Compound & Case & Functional & Remark & Result \\
\hline
AlAs & Mn-for-Al substitution ($\mathrm{Mn_{Al}}$) & HSE06 hybrid DFT & this method missed its lab check on levels & no-phonon line energy for electron trapping by the defect in charge state 0 1.61 eV; relaxation energy for electron capture in charge state 0 0.17 eV; average phonon energy ⟨ħω⟩ for electron trapping at a defect of charge 0 39 meV; lower limit of the Huang-Rhys parameter for electron capture at q = 0 4.2; classical barrier for electron capture by multiphonon emission at a center of charge 0 3.14 eV; PL peak position for radiative electron capture by the 0 charge state 1.45 eV \\
wurtzite AlN with Ca on 25% of the cation sites and Hf on 25% of the cation sites & stress-free, one quasi-random Al24Ca12Hf12N48 cell, single domain & r2SCAN meta-GGA & not checked against measurements & C11 230 GPa; C12 129 GPa; C13 108 GPa; C33 156 GPa; C44 77 GPa \\